DFT results

At the r2SCAN+D3(BJ) level, S (sulfur) [P3221] ((0001)-plane biaxial strain: +1.5%) (remark: without LO-TO splitting) shows a highest phonon wavenumber at q = 0 (without LO–TO splitting) of 508 cm-1. Measurements on unstrained S (orthorhombic (rhombic), Fddd) find a highest zone-centre phonon of 477 cm⁻¹ (100 K, Raman-active Ag internal mode, Raman scattering). At the MACE-MPA-0 (machine-learned potential) level, Ti4CN3 [C2/m] (remark: without LO-TO splitting) shows a highest phonon wavenumber at q = 0 (without LO–TO splitting) of 649 cm-1. According to r2SCAN, InGaN2 [P3m1] (+1.5% biaxial strain in the (0001) plane) (remark: without LO-TO splitting) has a highest phonon wavenumber at q = 0 (without LO–TO splitting) of 647 cm-1. According to SevenNet-l3i5 (machine-learned potential), GeTi2O4 [Fd-3m] (remark: without LO-TO splitting) has a highest phonon wavenumber at q = 0 (without LO–TO splitting) of 404 cm-1. At the PET-OMat-S (machine-learned potential) level, ZrNb6N7 [R-3m] (remark: without LO-TO splitting) shows a highest phonon wavenumber at q = 0 (without LO–TO splitting) of 526 cm-1. At the MACE-MPA-0 (machine-learned potential) level, HfTiO4 (hafnium titanate) [I-4m2] ((001)-plane biaxial strain: -1.6%) (remark: without LO-TO splitting) shows a highest phonon wavenumber at q = 0 (without LO–TO splitting) of 647 cm-1. At the EAM (force field) level, ZrTa2 [I4/mmm] (uniaxial strain ε = +1.5% along [001]) (remark: without LO-TO splitting) shows a highest phonon wavenumber at q = 0 (without LO–TO splitting) of 179 cm-1. According to PBE, RuPt2Ni [P4/mmm] (remark: without LO-TO splitting) has a highest phonon wavenumber at q = 0 (without LO–TO splitting) of 209 cm-1. At the PET-OMat-S (machine-learned potential) level, PbSi4C5 [R3m] (-3.6% biaxial (0001) strain at constant perpendicular cell length) (remark: without LO-TO splitting) shows a highest phonon wavenumber at q = 0 (without LO–TO splitting) of 946 cm-1. At the MACE-MPA-0 (machine-learned potential) level, Mg2CdZnO4 [P4mm] (remark: without LO-TO splitting) shows a highest phonon wavenumber at q = 0 (without LO–TO splitting) of 531 cm-1. According to GFN1-xTB (tight binding), CaF2-type cobalt disilicide ((111)-plane biaxial strain: -1.5%) (remark: without LO-TO splitting) has a highest phonon wavenumber at q = 0 (without LO–TO splitting) of 349 cm-1. According to PBEsol, Y2InGaO6 [R3] (remark: without LO-TO splitting) has a highest phonon wavenumber at q = 0 (without LO–TO splitting) of 609 cm-1.